Computed values

When Cu3AgRu2 (Amm2) is calculated with r²SCAN, the volume is 13 Å^3/atom.
We ran HISS on the (11-20) Mg5SrP4 surface (P-3m1) (4.2-Å-thick slab) and found that its ionization energy is 5.0 eV.
We ran PET-OMat-S (machine-learned potential) on GaAlZr6P (P-6) and found that its compression modulus is 112 GPa.
We ran HSE03 on the (11-20) Ga2InBAs4 surface (R3m) (9.8-Å-thick slab) and found that its E_vac − E_CBM is 4.1 eV.
When the (11-20) Ag2Sc2C surface (R-3m) (9.7-Å-thick slab) is calculated with LDA, the mean density of states in a window of roughly ±0.2 eV centred on EF is 0.532 states/eV per atom.
We ran HSE06 on the (100) surface of MnNi3 (I4/mmm) (7.0 Å film) and found that its net magnetic moment μ is 1.6 μ_B/atom.
When the (100) InNi2Lu2 surface (P4/mbm) (10.8-Å-thick slab) is calculated with r²SCAN, the electron work function is 3.2 eV.
We ran GGA-PBEsol on Pd2Pt4Mg2B (I4/mmm) and found that its compression modulus is 192 GPa.
When the (10-11) AgPd4 surface (R-3m) (9.5-Å-thick slab) is calculated with r²SCAN, the average nearest-neighbor distance ⟨dNN⟩ is 2.715 angstrom, the separation of the film's two opposite outermost atomic planes is 8.788 angstrom and the minimum interatomic distance is 2.670 angstrom.
We ran HSE12s on Zn4Au2Mg3 (C2/m) and found that its mean density of states in a window of roughly ±0.4 eV centred on EF is 0.274 states/eV per atom.
When silver antimony sulfide (Pnma) is calculated with LDA, the conduction-band effective mass is 0.34 m_0.
When Ta substituting for Nb in NbMo4 (I4/m) (1 in 5) is calculated with HSE06 (remark: doubtful: it includes the strain energy of another functional's geometry), the substitution energy is -0.2 eV.
When a P-on-S substitution (P_S) in sodium hydrosulfide (R3m) (substitution level 1/12) is calculated with r²SCAN (remark: doubtful), the maximum spin magnetic moment on a single atom is 0.112 Bohr magnetons.
We ran GGA-PBEsol on a P-on-S substitution (P_S) (site 4 of 8) in ordered Cd0.5Zn0.5S (Pm) (substitution level 1/16) (remark: doubtful: the moment doesn't fit the electron count, so bands are partly filled on this k-mesh) and found that its net magnetic moment of the simulation cell (spin only) is 0.558 Bohr magnetons and its maximum spin magnetic moment on a single atom is 0.131 Bohr magnetons.
When a Mo-on-Ta substitution (Mo_Ta) in lithium tantalate (Cmcm) (substitution level 1/6) is calculated with r2SCAN+rVV10, the net magnetic moment of the simulation cell (spin only) is 1 Bohr magnetons and the maximum spin magnetic moment on a single atom is 0.842 Bohr magnetons.
When the (100) surface of Sc3SeS2 (Immm) (7.4 Å film) is calculated with HSE12s, the calculated bandgap energy is 0.0 eV.